{"compound": "melt-quenched amorphous As5S50Te45", "method": "r²SCAN+rVV10", "remark": "a learned potential made the glass; this method failed its lab check; its conductivities tend to be low", "AF thermal conductivity at 100 K [W/m-K]": 0.133, "AF thermal conductivity at 150 K [W/m-K]": 0.139, "AF thermal conductivity at 200 K [W/m-K]": 0.142, "AF thermal conductivity at 250 K [W/m-K]": 0.143, "AF thermal conductivity at 400 K [W/m-K]": 0.145, "AF thermal conductivity at 500 K [W/m-K]": 0.145}
{"compound": "amorphous Sb33S67", "method": "r²SCAN+rVV10", "remark": "a learned potential made the glass; this method failed its lab check; its conductivities tend to be low", "AF thermal conductivity at 600 K [W/m-K]": 0.203}
{"compound": "amorphous Si15Ge6Se54Te25", "method": "r²SCAN+rVV10", "remark": "a learned potential made the glass; this method failed its lab check; its conductivities tend to be low", "AF thermal conductivity at 600 K [W/m-K]": 0.123}
{"compound": "melt-quenched amorphous Ti0.86Ta0.14O2.07", "method": "r²SCAN+rVV10", "remark": "a learned potential made the glass; this method failed its lab check; its conductivities tend to be low", "AF thermal conductivity at 100 K [W/m-K]": 0.476, "AF thermal conductivity at 150 K [W/m-K]": 0.708, "AF thermal conductivity at 200 K [W/m-K]": 0.878, "AF thermal conductivity at 250 K [W/m-K]": 1.00, "AF thermal conductivity at 400 K [W/m-K]": 1.20, "AF thermal conductivity at 500 K [W/m-K]": 1.27}
{"compound": "melt-quenched amorphous Sr0.39Ta0.31Zr0.3O1.765", "method": "r²SCAN+rVV10", "remark": "a learned potential made the glass; this method failed its lab check; its conductivities tend to be low", "AF thermal conductivity at 600 K [W/m-K]": 0.757}
{"compound": "amorphous Hf59Si29Y12 oxide", "method": "r²SCAN+rVV10", "remark": "a learned potential made the glass; this method failed its lab check; its conductivities tend to be low", "AF thermal conductivity at 100 K [W/m-K]": 0.360, "AF thermal conductivity at 150 K [W/m-K]": 0.488, "AF thermal conductivity at 200 K [W/m-K]": 0.584, "AF thermal conductivity at 250 K [W/m-K]": 0.653, "AF thermal conductivity at 400 K [W/m-K]": 0.771, "AF thermal conductivity at 500 K [W/m-K]": 0.810}
{"compound": "amorphous Ti37Si33Nb30 oxide", "method": "r²SCAN+rVV10", "remark": "a learned potential made the glass; this method failed its lab check; its conductivities tend to be low", "AF thermal conductivity at 600 K [W/m-K]": 1.02}
{"compound": "melt-quenched amorphous Sb55Se10Te35", "method": "r²SCAN+rVV10", "remark": "a learned potential made the glass; this method failed its lab check; its conductivities tend to be low", "AF thermal conductivity at 600 K [W/m-K]": 0.164}
{"compound": "amorphous Hf37La31Al25Zr7 oxide", "method": "r²SCAN+rVV10", "remark": "a learned potential made the glass; this method failed its lab check; its conductivities tend to be low", "AF thermal conductivity at 600 K [W/m-K]": 0.904}
{"compound": "amorphous Zr45Hf34Y21 oxynitride with 8% N", "method": "r²SCAN+rVV10", "remark": "a learned potential made the glass; this method failed its lab check; its conductivities tend to be low", "AF thermal conductivity at 100 K [W/m-K]": 0.445, "AF thermal conductivity at 150 K [W/m-K]": 0.623, "AF thermal conductivity at 200 K [W/m-K]": 0.750, "AF thermal conductivity at 250 K [W/m-K]": 0.840, "AF thermal conductivity at 400 K [W/m-K]": 0.979, "AF thermal conductivity at 500 K [W/m-K]": 1.02}
{"compound": "melt-quenched amorphous Ge48S20Se32", "method": "r²SCAN+rVV10", "remark": "a learned potential made the glass; this method failed its lab check; its conductivities tend to be low", "AF thermal conductivity at 600 K [W/m-K]": 0.212}
{"compound": "amorphous As50Ga17Se33", "method": "r²SCAN+rVV10", "remark": "a learned potential made the glass; this method failed its lab check; its conductivities tend to be low", "AF thermal conductivity at 100 K [W/m-K]": 0.162, "AF thermal conductivity at 150 K [W/m-K]": 0.175, "AF thermal conductivity at 200 K [W/m-K]": 0.181, "AF thermal conductivity at 250 K [W/m-K]": 0.184, "AF thermal conductivity at 400 K [W/m-K]": 0.187, "AF thermal conductivity at 500 K [W/m-K]": 0.188}
{"compound": "melt-quenched amorphous Hf0.82Sc0.13Mg0.05O1.885", "method": "r²SCAN+rVV10", "remark": "a learned potential made the glass; this method failed its lab check; its conductivities tend to be low", "AF thermal conductivity at 100 K [W/m-K]": 0.412, "AF thermal conductivity at 150 K [W/m-K]": 0.577, "AF thermal conductivity at 200 K [W/m-K]": 0.703, "AF thermal conductivity at 250 K [W/m-K]": 0.794, "AF thermal conductivity at 400 K [W/m-K]": 0.942, "AF thermal conductivity at 500 K [W/m-K]": 0.987}
{"compound": "melt-quenched amorphous Ge19Te81", "method": "r²SCAN+rVV10", "remark": "a learned potential made the glass; this method failed its lab check; its conductivities tend to be low", "AF thermal conductivity at 600 K [W/m-K]": 0.131}
{"compound": "melt-quenched amorphous Ge21Sb13Te66", "method": "r²SCAN+rVV10", "remark": "a learned potential made the glass; this method failed its lab check; its conductivities tend to be low", "AF thermal conductivity at 100 K [W/m-K]": 0.132, "AF thermal conductivity at 150 K [W/m-K]": 0.136, "AF thermal conductivity at 200 K [W/m-K]": 0.138, "AF thermal conductivity at 250 K [W/m-K]": 0.139, "AF thermal conductivity at 400 K [W/m-K]": 0.140, "AF thermal conductivity at 500 K [W/m-K]": 0.140}
{"compound": "melt-quenched amorphous Zn0.73Si0.27O1.27", "method": "r²SCAN+rVV10", "remark": "a learned potential made the glass; this method failed its lab check; its conductivities tend to be low", "AF thermal conductivity at 100 K [W/m-K]": 0.417, "AF thermal conductivity at 150 K [W/m-K]": 0.524, "AF thermal conductivity at 200 K [W/m-K]": 0.592, "AF thermal conductivity at 250 K [W/m-K]": 0.638, "AF thermal conductivity at 400 K [W/m-K]": 0.712, "AF thermal conductivity at 500 K [W/m-K]": 0.736}
{"compound": "melt-quenched amorphous Si0.56Ca0.32Y0.12O1.62", "method": "r²SCAN+rVV10", "remark": "a learned potential made the glass; this method failed its lab check; its conductivities tend to be low", "AF thermal conductivity at 600 K [W/m-K]": 0.915}
{"compound": "melt-quenched amorphous Hf0.67Sc0.28Al0.05OxNy (N/(N+O) = 0.5)", "method": "r²SCAN+rVV10", "remark": "a learned potential made the glass; this method failed its lab check; its conductivities tend to be low", "AF thermal conductivity at 600 K [W/m-K]": 0.940}
{"compound": "melt-quenched amorphous Al0.95La0.05OxNy (N/(N+O) = 0.5)", "method": "r²SCAN+rVV10", "remark": "a learned potential made the glass; this method failed its lab check; its conductivities tend to be low", "AF thermal conductivity at 600 K [W/m-K]": 1.73}
{"compound": "melt-quenched amorphous B–C–H (28 at.% B, 65 at.% C and 7 at.% H, ρ = 1.862 g/cm³)", "method": "r²SCAN+rVV10", "remark": "a learned potential made the glass; this method failed its lab check; its conductivities tend to be low", "AF thermal conductivity at 100 K [W/m-K]": 0.420, "AF thermal conductivity at 150 K [W/m-K]": 0.732, "AF thermal conductivity at 200 K [W/m-K]": 1.03, "AF thermal conductivity at 250 K [W/m-K]": 1.29, "AF thermal conductivity at 400 K [W/m-K]": 1.82, "AF thermal conductivity at 500 K [W/m-K]": 2.02}
{"compound": "amorphous Si55N28C12H5 at 2.424 g/cm³", "method": "r²SCAN+rVV10", "remark": "a learned potential made the glass; this method failed its lab check; its conductivities tend to be low", "AF thermal conductivity at 100 K [W/m-K]": 0.401, "AF thermal conductivity at 150 K [W/m-K]": 0.596, "AF thermal conductivity at 200 K [W/m-K]": 0.728, "AF thermal conductivity at 250 K [W/m-K]": 0.818, "AF thermal conductivity at 400 K [W/m-K]": 0.960, "AF thermal conductivity at 500 K [W/m-K]": 1.00}
{"compound": "melt-quenched amorphous Ge33Se32Te35", "method": "r²SCAN+rVV10", "remark": "a learned potential made the glass; this method failed its lab check; its conductivities tend to be low", "AF thermal conductivity at 600 K [W/m-K]": 0.136}
{"compound": "amorphous La69Zr31 oxide", "method": "r²SCAN+rVV10", "remark": "a learned potential made the glass; this method failed its lab check; its conductivities tend to be low", "AF thermal conductivity at 100 K [W/m-K]": 0.421, "AF thermal conductivity at 150 K [W/m-K]": 0.558, "AF thermal conductivity at 200 K [W/m-K]": 0.650, "AF thermal conductivity at 250 K [W/m-K]": 0.710, "AF thermal conductivity at 400 K [W/m-K]": 0.798, "AF thermal conductivity at 500 K [W/m-K]": 0.822}
{"compound": "melt-quenched amorphous In0.72Zn0.17Al0.11O1.415", "method": "r²SCAN+rVV10", "remark": "a learned potential made the glass; this method failed its lab check; its conductivities tend to be low", "AF thermal conductivity at 100 K [W/m-K]": 0.441, "AF thermal conductivity at 150 K [W/m-K]": 0.576, "AF thermal conductivity at 200 K [W/m-K]": 0.669, "AF thermal conductivity at 250 K [W/m-K]": 0.733, "AF thermal conductivity at 400 K [W/m-K]": 0.829, "AF thermal conductivity at 500 K [W/m-K]": 0.857}
{"compound": "melt-quenched amorphous Si–C–H (33 at.% Si, 61 at.% C and 6 at.% H, ρ = 2.788 g/cm³)", "method": "r²SCAN+rVV10", "remark": "a learned potential made the glass; this method failed its lab check; its conductivities tend to be low", "AF thermal conductivity at 100 K [W/m-K]": 0.498, "AF thermal conductivity at 150 K [W/m-K]": 0.804, "AF thermal conductivity at 200 K [W/m-K]": 1.03, "AF thermal conductivity at 250 K [W/m-K]": 1.18, "AF thermal conductivity at 400 K [W/m-K]": 1.42, "AF thermal conductivity at 500 K [W/m-K]": 1.49}
{"compound": "melt-quenched amorphous As27Ge27S26Se20", "method": "r²SCAN+rVV10", "remark": "a learned potential made the glass; this method failed its lab check; its conductivities tend to be low", "AF thermal conductivity at 600 K [W/m-K]": 0.184}
{"compound": "amorphous Si72Ba28 oxide", "method": "r²SCAN+rVV10", "remark": "a learned potential made the glass; this method failed its lab check; its conductivities tend to be low", "AF thermal conductivity at 100 K [W/m-K]": 0.335, "AF thermal conductivity at 150 K [W/m-K]": 0.441, "AF thermal conductivity at 200 K [W/m-K]": 0.517, "AF thermal conductivity at 250 K [W/m-K]": 0.573, "AF thermal conductivity at 400 K [W/m-K]": 0.677, "AF thermal conductivity at 500 K [W/m-K]": 0.716}
{"compound": "melt-quenched amorphous As17Sb27Se6Te50", "method": "r²SCAN+rVV10", "remark": "a learned potential made the glass; this method failed its lab check; its conductivities tend to be low", "AF thermal conductivity at 100 K [W/m-K]": 0.147, "AF thermal conductivity at 150 K [W/m-K]": 0.153, "AF thermal conductivity at 200 K [W/m-K]": 0.155, "AF thermal conductivity at 250 K [W/m-K]": 0.156, "AF thermal conductivity at 400 K [W/m-K]": 0.157, "AF thermal conductivity at 500 K [W/m-K]": 0.157}
{"compound": "melt-quenched amorphous Al0.53B0.26Na0.12Si0.09O1.425", "method": "r²SCAN+rVV10", "remark": "a learned potential made the glass; this method failed its lab check; its conductivities tend to be low", "AF thermal conductivity at 100 K [W/m-K]": 0.430, "AF thermal conductivity at 150 K [W/m-K]": 0.617, "AF thermal conductivity at 200 K [W/m-K]": 0.751, "AF thermal conductivity at 250 K [W/m-K]": 0.848, "AF thermal conductivity at 400 K [W/m-K]": 1.01, "AF thermal conductivity at 500 K [W/m-K]": 1.07}
{"compound": "melt-quenched amorphous Al0.85La0.15O1.5", "method": "r²SCAN+rVV10", "remark": "a learned potential made the glass; this method failed its lab check; its conductivities tend to be low", "AF thermal conductivity at 600 K [W/m-K]": 1.42}
{"compound": "melt-quenched amorphous Ge6Se49Te45", "method": "r²SCAN+rVV10", "remark": "a learned potential made the glass; this method failed its lab check; its conductivities tend to be low", "AF thermal conductivity at 600 K [W/m-K]": 0.136}
{"compound": "melt-quenched amorphous Si0.68Al0.18P0.14O1.98", "method": "r²SCAN+rVV10", "remark": "a learned potential made the glass; this method failed its lab check; its conductivities tend to be low", "AF thermal conductivity at 600 K [W/m-K]": 1.06}